Calculations on an arsenic-for-selenium substitution (As_{Se}) in KAuSe (Cmcm) with r²SCAN+rVV10 with HSE06 band edges yield an emission FWHM at room temperature for hole capture in charge state -1 of 0.28 eV.
Calculations on a vacancy on the lanthanum sublattice (V_{La}) in BaLa₂ZnO₅ (I4/mcm) with r²SCAN with HSE06 band edges (remark: further charges may be stable) yield a FWHM at room temperature of the luminescence from electron capture by a centre of charge -2 of 0.59 eV.
Calculations on a vacancy on the selenium sublattice (V_{Se}) in SrCaTeSe (R3m) with r²SCAN+rVV10 with HSE06 band edges (remark: further charges may be stable) yield a FWHM at room temperature of the luminescence from electron capture by a centre of charge +2 of 0.36 eV.
Calculations on a phosphorus-for-silicon substitution (P_{Si}) in Cu₃Ga₃SiSe₈ (P-4) with r²SCAN with HSE06 band edges yield an emission FWHM at room temperature for hole capture in charge state 0 of 0.35 eV.
With r²SCAN with HSE06 band edges, we obtain for an interstitial hydrogen atom (Hᵢ) in magnesium orthovanadate (R-3m) an emission FWHM at room temperature for hole capture in charge state 0 of 0.73 eV.
Calculations on Ag on Sn's site in Ag2SnGeS4 (Pmn21) with r²SCAN with HSE06 band edges yield an emission FWHM at room temperature for hole capture in charge state -3 of 0.35 eV.
With r²SCAN with HSE06 band edges, we obtain for a potassium-for-barium substitution (K_{Ba}) in BaCaGa₄O₈ (Imm2) (remark: further charges may be stable) a FWHM at room temperature of the luminescence from electron capture by a centre of charge 0 of 0.76 eV.
Calculations on the phosphorus self-interstitial (Pᵢ) in magnesium silicon phosphide (Pna2₁) with r²SCAN with HSE06 band edges (remark: further charges may be stable) yield a FWHM at room temperature of the luminescence from electron capture by a centre of charge 0 of 0.29 eV.
With r²SCAN with HSE06 band edges, we obtain for the nitrogen self-interstitial (Nᵢ) in Ti₃O₃N₂ (Cm) an emission FWHM at room temperature for hole capture in charge state -1 of 0.60 eV.
Calculations on a chlorine-for-oxygen substitution (Cl_{O}) in aluminum tantalate (I4₁md) (crystallographic site 8b, atomic coordinates (0, 0.2, 0.25)) with r²SCAN with HSE06 band edges (remark: further charges may be stable) yield an emission FWHM at room temperature for hole capture in charge state 0 of 0.67 eV.
With r²SCAN with HSE06 band edges, we obtain for a vacancy on the sulfur sublattice (V_{S}) in SrLuCuS₃ (Cmcm) (frac. coords [0, 0.37, 0.56], Wyckoff symbol 8f) (remark: further charges may be stable) a FWHM at room temperature of the luminescence from electron capture by a centre of charge +2 of 0.45 eV.
With r²SCAN+rVV10 with HSE06 band edges, we obtain for interstitial Si in GeSiS3 (P21/c) a FWHM at room temperature of the luminescence from electron capture by a centre of charge +2 of 0.46 eV.
Calculations on an erbium-for-gallium substitution (Er_{Ga}) in GaAl₇N₈ (Cm) with r²SCAN with HSE06 band edges yield a FWHM at room temperature of the luminescence from electron capture by a centre of charge +1 of 0.53 eV.
Calculations on a bismuth-on-indium antisite defect (Bi_{In}) in BiInS₃ (Pnma) with r²SCAN+rVV10 with HSE06 band edges (remark: further charges may be stable) yield a FWHM at room temperature of the luminescence from electron capture by a centre of charge +1 of 0.29 eV.
With r²SCAN with HSE06 band edges, we obtain for a chromium-for-zinc substitution (Cr_{Zn}) in BaSrZn₂O₂Se₂ (P3m1) (1c site (2/3, 1/3, 0.77)) (remark: further charges may be stable) an emission FWHM at room temperature for hole capture in charge state 0 of 0.48 eV.
With HSE06, we obtain for a europium-for-lanthanum substitution (Eu_{La}) in lanthanum tantalate (Cmc2₁) (remark: The perfect crystal gains by a distortion that a defect or a carrier set off in another calculation, so it is probably unstable at 0 K, and these numbers are for the undistorted form) an emission FWHM at room temperature for hole capture in charge state -1 of 0.66 eV.
Calculations on a nitrogen-on-sulfur antisite defect (N_{S}) in Y₃ONS₂ (C2/m) (lattice site 4i, frac. coords [0.22, 0, 0.15]) with r²SCAN with HSE06 band edges yield a FWHM at room temperature of the luminescence from electron capture by a centre of charge 0 of 0.48 eV.
Calculations on an oxygen-for-antimony substitution (O_{Sb}) in GaAl₄Sb₅ (Imm2) (4d position, fractional coordinates 0, 0.1, 0.75) with r²SCAN+rVV10 with HSE06 band edges (remark: further charges may be stable) yield a FWHM at room temperature of the luminescence from electron capture by a centre of charge +1 of 0.31 eV.
With r²SCAN with HSE06 band edges, we obtain for a vacancy on the strontium sublattice (V_{Sr}) in Sr₂O(CN₂) (R-3m) a FWHM at room temperature of the luminescence from electron capture by a centre of charge -1 of 0.56 eV.
Calculations on a magnesium-for-lanthanum substitution (Mg_{La}) in La₂SiO₄Se (Pbcm) (4d position, fractional coordinates 0.38, 0.54, 0.25) with r²SCAN with HSE06 band edges (remark: further charges may be stable) yield a FWHM at room temperature of the luminescence from electron capture by a centre of charge 0 of 0.54 eV.
Calculations on a tellurium-on-vanadium antisite defect (Te_{V}) in LiVO₂(TeO₃) (P2₁2₁2₁) with r²SCAN with HSE06 band edges yield a FWHM at room temperature of the luminescence from electron capture by a centre of charge 0 of 0.71 eV.
Calculations on an aluminum-on-calcium antisite defect (Al_{Ca}) in Ca₃Al₂P₄ (C2/c) (4e (0, 0.1, 0.25)) with r²SCAN with HSE06 band edges yield an emission FWHM at room temperature for hole capture in charge state 0 of 0.33 eV.
With r²SCAN with HSE06 band edges, we obtain for an aluminum-for-silicon substitution (Al_{Si}) in ZrSi₂O₆ (C2/c) (remark: further charges may be stable) a FWHM at room temperature of the luminescence from electron capture by a centre of charge 0 of 0.83 eV.
With r²SCAN with HSE06 band edges, we obtain for C on N's site in Sr5Ge2N6 (C2/c) (site 8f at 0.22 0.07 0.44) an emission FWHM at room temperature for hole capture in charge state -1 of 0.47 eV.